{"compound": "Mn₂SrK₃Cl₉", "space_group": "P3̄m1, No. 164", "method": "r2SCAN+U+rVV10", "convex hull distance ΔE_hull [meV per atom]": 70, "D_calc [g/cc]": 2.49}
{"compound": "ZrTeSe", "space_group": "P6₃mc, No. 186", "method": "r2SCAN+rVV10", "bulk modulus K [GPa]": 29}
{"compound": "Ag₃IrMg₄", "space_group": "P4/mmm, No. 123", "method": "r²SCAN", "ρλ along the worst axis [×10⁻¹⁶ Ω m²]": 17.4}
{"compound": "Al₂CeGe₂", "space_group": "P3̄m1, No. 164", "method": "r²SCAN", "average partial charge on cerium by Bader partitioning [e]": 1.43, "average partial charge on aluminum by Bader partitioning [e]": 1.67, "average partial charge on germanium by Bader partitioning [e]": -2.38}
{"compound": "FeAgLaCaO₆", "space_group": "Pc, No. 7", "method": "r2SCAN+U shifted to the HSE06 gap", "theoretical offset of the absorption onset above the band gap [eV]": 0.07, "lowest photon energy with direct absorption coefficient α_dir ≥ 10 μm⁻¹ [eV]": 2.01, "α_dir(589 nm) [per μm]": 17, "ideal solar cell efficiency η (thickness L = 0.5 μm, direct absorption) [%]": 28.1}
{"compound": "Al₃Ag₃Ca", "space_group": "P2₁/m, No. 11", "method": "r²SCAN", "ρλ along the worst axis [×10⁻¹⁶ Ω m²]": 20.4}
{"compound": "Zn₆Pt₅", "space_group": "Immm, No. 71", "method": "r²SCAN", "ρλ along the worst axis [×10⁻¹⁶ Ω m²]": 27.6}
{"compound": "Pt₆Ba₂SiSb", "space_group": "C2/m, No. 12", "method": "r²SCAN", "formation enthalpy [eV per atom]": -0.81}
{"compound": "ScBiSr₂O₆", "space_group": "P2₁/c, No. 14", "method": "r²SCAN", "elastic constant C46 [GPa]": 0.9}
{"compound": "ZnHgTe₂", "space_group": "P4̄m2, No. 115", "method": "r2SCAN+rVV10", "Hg 5d orbital occupancy per atom": 10, "centre of gravity of the occupied Hg 5d states with respect to the top of the valence band [eV]": -7.02, "Zn 3d orbital occupancy per atom": 10, "centre of gravity of the occupied Zn 3d states with respect to the top of the valence band [eV]": -7.15, "Te 5s orbital occupancy per atom": 1.9, "centre of gravity of the occupied Te 5s states with respect to the top of the valence band [eV]": -11.35}
{"compound": "Ni₂BiK₃O₆", "space_group": "C2/m, No. 12", "method": "r2SCAN+U", "m*h (8° off [101̄]) [m_e]": 4.4, "b-axis hole mass mh,b [m_e]": 16, "[101] hole mass [m_e]": 27}
{"compound": "PtNiSi₂", "space_group": "P2₁/m, No. 11", "method": "r²SCAN", "average atomic basin volume of nickel from Bader analysis [Å³]": 11.9, "average atomic basin volume of platinum from Bader analysis [Å³]": 19.8, "average atomic basin volume of silicon from Bader analysis [Å³]": 11.2}
{"compound": "Sn₂Bi₂Te₅", "space_group": "P3̄m1, No. 164", "method": "r2SCAN+rVV10", "Vzz(Bi) [×10²¹ V/m²]": 0.56, "ηQ(Bi)": 0.00, "magnitude of CQ(Bi) [MHz]": 5.73, "highest Bi NQR frequency [MHz]": 0.955, "Vzz(Sn) [×10²¹ V/m²]": 0.32, "ηQ(Sn)": 0.00}
{"compound": "C₁₂H₆Br₄", "space_group": "C2/c, No. 15", "method": "r2SCAN+rVV10", "theoretical direct band gap [eV]": 3.28}
{"compound": "Rb2Hg2Bi", "space_group": "Immm", "method": "r2SCAN+rVV10", "theoretical band gap Eg [eV]": 0.00}
{"compound": "LaNaSiS₄", "space_group": "P2₁, No. 4", "method": "r²SCAN", "magnitude of CQ(La) [MHz]": 34.4, "highest La NQR frequency [MHz]": 7.01, "Vzz(Si) [×10²¹ V/m²]": -1.19, "ηQ(Si)": 0.35}
{"compound": "PdLaF₆", "space_group": "Fm3̄m, No. 225", "method": "r²SCAN", "net spin moment [μB per atom]": 0.00}
{"compound": "TaRhSr₂O₆", "space_group": "Fm3̄m, No. 225", "method": "r2SCAN shifted to the HSE06 gap", "n(0)": 2.19, "ion-clamped dielectric constant": 4.78, "RI at 589 nm": 2.25, "Abbe's number": 27, "lowest photon energy with direct absorption coefficient α_dir ≥ 1 μm⁻¹ [eV]": 3.87, "theoretical offset of the absorption onset above the band gap [eV]": 0.56}
{"compound": "VRuRhIr", "space_group": "Pmmm", "method": "r²SCAN", "formation enthalpy [eV per atom]": -0.38}
{"compound": "AgMgCaGe₂", "space_group": "I4̄m2, No. 119", "method": "r²SCAN", "remark": "metallic, and in good metals electrons carry most of the heat", "Pugh ratio (K/G)": 1.66, "longitudinal sound velocity [km/s]": 4.75, "transverse sound velocity [km/s]": 2.74, "average elastic wave velocity vm [km/s]": 3.05, "Debye temperature [K]": 329, "κph,min [W m-1 K-1]": 0.75}
{"compound": "CaSr₉Ba₂", "space_group": "P4/mmm, No. 123", "method": "r²SCAN", "average partial charge on barium by Bader partitioning [e]": 0.47, "average partial charge on strontium by Bader partitioning [e]": 0.04, "average partial charge on calcium by Bader partitioning [e]": -1.29}
{"compound": "Y2Si(PO4)2(P2O7)", "space_group": "P21212", "method": "r²SCAN", "average partial charge on yttrium by Bader partitioning [e]": 2.38, "average partial charge on silicon by Bader partitioning [e]": 3.36, "average partial charge on phosphorus by Bader partitioning [e]": 3.91, "average partial charge on oxygen by Bader partitioning [e]": -1.58}
{"compound": "Mg3Cu8Ge", "space_group": "R3m", "method": "r²SCAN", "real part of the dielectric function at 633 nm": -13, "imaginary part of the relative permittivity at 633 nm": 20}
{"compound": "manganese(II) tetrafluoroborate", "space_group": "Pnma, No. 62", "method": "r2SCAN+U", "asymptotic Curie temperature [K]": -1.4}